Calculated properties

Pd3B (P6322, No. 182) by PBEsol+DMFT => maximum dynamically screened moment of a d shell in the paramagnetic state 0.000 μB, instantaneous d-shell moment (maximum over sites) 0.771 μB, quasiparticle mass enhancement factor m*/m_b 1.036
BiMnSe3 (P21/m, No. 11) by PBEsol+DMFT => maximum dynamically screened moment of a d shell in the paramagnetic state 3.345 μB, instantaneous d-shell moment (maximum over sites) 3.563 μB
FePt2 (I41/amd, No. 141), (001) surface, 11.5 Å film by PBEsol+DMFT => maximum dynamically screened moment of a d shell in the paramagnetic state 3.000 μB, instantaneous d-shell moment (maximum over sites) 3.112 μB
Fe3Pt5Ni2 (P2/m, No. 10) by PBEsol+DMFT => maximum dynamically screened moment of a d shell in the paramagnetic state 2.765 μB, instantaneous d-shell moment (maximum over sites) 2.945 μB
Ca2Rh2Zn (C2/c, No. 15), (100) surface, 14.1 Å film by PBEsol+DMFT => maximum dynamically screened moment of a d shell in the paramagnetic state 0.080 μB, instantaneous d-shell moment (maximum over sites) 0.999 μB, quasiparticle mass enhancement factor m*/m_b 1.107
ordered CrW0.5Mo0.5N2 (P3m1, No. 156), Sn incorporated on the Cr sublattice (Sn_Cr) (site 2 of 4), 8.33% Sn by PBEsol+DMFT => maximum dynamically screened moment of a d shell in the paramagnetic state 1.145 μB, instantaneous d-shell moment (maximum over sites) 2.253 μB
GdFeSi (P4/nmm, No. 129) by PBEsol+DMFT => maximum dynamically screened moment of a d shell in the paramagnetic state 0.273 μB, instantaneous d-shell moment (maximum over sites) 1.703 μB
TbCoC (P42/mmc, No. 131) by PBEsol+DMFT => maximum dynamically screened moment of a d shell in the paramagnetic state 0.584 μB, instantaneous d-shell moment (maximum over sites) 1.521 μB